Computed values

At the ωB97M-V/SMD//B3LYP-D4 level, the aqueous cleavage of the Si-O bond of SiF3-OSi(CH3)3 (a cluster model of a silylated oxide or low-k film) by F⁻ (3 additional explicit water molecules, 1 M etchant, associative mechanism) (remark: this method missed its lab check; no saddle was found, so a constrained structure stands in for it) shows a first transition-state free energy referenced to the reactants at infinite separation (silicon–fluorine bond formation, 25 °C) of 34.8 kJ/mol.
According to HSE06 on r²SCAN geometries, a Zn atom (bonded to 5 O at 1.93 to 2.41 Å) in amorphous oxide of In and Zn in the atomic ratio 1:1 (quenched structure 1, no defects) (remark: such values missed their lab check; a learned potential made the glass) has a ⁶⁷Zn NMR quadrupolar coupling parameter C_Q of 22.4 MHz.
At the LAK on r²SCAN geometries level, an In atom (neighbours O at 2.05, 2.07, 2.08, 2.10 and 2.30 Å; nearest metal In at 3.39 Å; 5.14 Å from the defect) at an O vacancy (charge +1; the missing O was bonded to 2 In and 1 Ga; nearest metals In at 1.9 Å, In at 2.0 Å, Ga at 2.1 Å, Ga at 2.9 Å and In at 3.5 Å) in low-density non-crystalline InGaZnO₄ (mass density 5.24 g/cm³) (remark: not checked against measurements; a learned potential made the glass; the isotropic part lacks core polarization; this form is never the stable one in HSE06) shows an A_iso(¹¹⁵In) of 64.0 MHz, a smallest-magnitude eigenvalue of the In-115 hyperfine matrix of 60.1 MHz, a ¹¹⁵In hyperfine coupling tensor principal component (intermediate in magnitude) of 60.6 MHz and a principal value of A(¹¹⁵In) with the largest magnitude of 71.3 MHz.
According to RPBE//rev-vdW-DF2, the reaction SiI2N(CH3)2* → N(CH3)2* + SiI2* on Si-terminated C54-TiSi2(111) (remark: not checked against measurements) has a reaction energy relative to isolated adsorbed species, without coadsorbate interactions of 0.17 eV.
According to DD-r²SCAN, silicon-site mercury (Hg(Si)) in β-Si₃N₄ (lowest-energy configuration for each charge state) (remark: the supercell may bias an open shell's anisotropy; not checked against measurements) has a minimum principal component of the elastic dipole tensor for q = 0 (positive = expansive) of 17.6 eV, a second-largest principal component of the elastic dipole tensor for charge state 0 (positive if the defect expands the lattice) of 29.8 eV and a highest principal component of the elastic dipole tensor, P_max (charge state 0, positive for expansion of the host) of 33.4 eV.
According to HSE06 ΔSCF, a Zr atom (bonded to 7 O at 2.05 to 2.27 Å; 6.3 Å into the monoclinic ZrO2 from the interface) in a stack of m-phase ZrO₂(001) on an amorphous SiO₂ layer (remark: atoms' shifts narrowly missed their lab check; one small model of the interface) has a shift in the zirconium 3d binding energy from its average in the interior of the monoclinic ZrO₂ of 0.06 eV.
According to GGA-PBEsol, aluminum-site rhodium (Rh(Al)) in theta-Al₂Cu (space group I4/mcm, no. 140) (remark: not checked against measurements) has a V_rel of -5.6 Å3, a strain derivative of the formation energy under tensile biaxial strain in the (001) plane of -31 meV/% and a strain coefficient of the formation energy for uniaxial stress along [100], tension positive of -10 meV/%.
At the PBEsol on r²SCAN+rVV10 geometries level, a wurtzite-phase Al₀.₆₇Sc₀.₃₃N(0001) layer between two aluminum (111) contacts held at the same potential (8 cation planes thick, ordered alloy with zigzag chains of the rarer cation, fcc Al strained to fit the film, abrupt single-domain model, with 1 N removed and 1 O added for each outermost cation at its top interface, polarized toward the top interface) (remark: not checked against measurements; an electrode reconstructed; carriers spilled into the film in r2SCAN+rVV10, so barriers and fields reflect a pinned band edge, not the interface; an electrode reconstructed in the reference capacitor) shows a top-interface n-type SBH change from its stoichiometric value of -1.34 eV.
According to GGA-PBEsol, Mo3Ir (space group Pm-3n) (remark: not checked against measurements; the lattice has imaginary phonons at 295 K in one or more functionals) has an areal ballistic conductance for transport normal to the (001) plane of 0.836 ×10¹⁵ S/m², an areal ballistic conductance for transport normal to the (110) plane of 0.923 ×10¹⁵ S/m², an areal ballistic conductance for transport normal to the (111) plane of 0.980 ×10¹⁵ S/m² and a ballistic conductance per area, mean over all planes of 0.924 ×10¹⁵ S/m².
According to RPBE//rev-vdW-DF2, bond cleavage in MoO(NH)* yielding MoON* and H* on the Mo/N-terminated (001) facet of β-phase Mo₂N (remark: this method puts whole depositions too far uphill) has a reaction energy relative to isolated adsorbed species, without coadsorbate interactions of 0.75 eV.
At the r²SCAN on r²SCAN+rVV10 geometries level, the reaction Si-O + HCl → Si-Cl + H-O of one molecule with one Si-O bond in amorphous silicon oxycarbide with 9% C and no H (modelled as Si42C10O64) (at one 1.67 Å bond picked as typical, with the attacked Si bonded to 3 O and 1 C, and the leaving O to 2 Si at an angle of 131° to the bond) (remark: the same calculation in r2SCAN+rVV10 missed its lab check on reaction energies; the glass is a bond-switching model) shows a Δ_rE relative to the infinitely separated molecule and glass, negative if exoergic of 0.71 eV.
According to HSE06 on r²SCAN geometries, an O atom (bonded to 2 In and 1 Ga; 1.62 Å from the defect) at interstitial H (charge -1; as a hydroxyl; nearest metals Ga at 2.4 Å, In at 2.7 Å, In at 2.8 Å, In at 2.8 Å and In at 3.2 Å) in amorphous oxide of In and Ga in the atomic ratio 2:1 (remark: such values missed their lab check; a learned potential made the glass; it may ionize in a larger cell; metals trap two of the electrons, and in HSE06 such forms are almost never as stable as charge +1) has a ¹⁷O NMR quadrupolar coupling parameter C_Q of 2.31 MHz.
At the GGA-PBEsol level, the (7 7 -1) surface plane of Cu (space group Fm-3m, no. 225) (unreconstructed (110) vicinal) (remark: not checked against measurements) shows a surface energy γ of 1.9 J/m².
According to r²SCAN+rVV10, a free-standing (001) film of 6 cation layers cut from polar orthorhombic (Pca21) ZrO2 (polar axis c, 1×2 cell, with 2 × (OH⁻ added on the positive face and H⁺ added on the negative face), doped with 1 Ge for Zr per 53 Å² cell, dopants in the outermost cation layer at the polarization's negative face) (remark: not checked against measurements; sensitive to the arrangement of H) has a dopant-induced shift in the vacuum-level step ΔE_vac (P+ surface minus P− surface) of -0.98 eV.
At the rev-vdW-DF2 level, CF* → C* + F* on Rh(111) shows a TS C···F distance (bond cleavage) of 1.92 Å, a TS imaginary mode frequency with a frozen slab (absolute value) of 215 1/cm, a net adsorbate charge at the transition state from Bader analysis of -0.72 e and a ZPVE correction to the forward barrier height of -0.05 eV.
At the GGA-PBEsol level, the aluminum–vacancy pair moving on the molybdenum sublattice in Mo (space group Im-3m, no. 229) (path: the lowest for long-range travel) shows a diffusion barrier of 1.43 eV.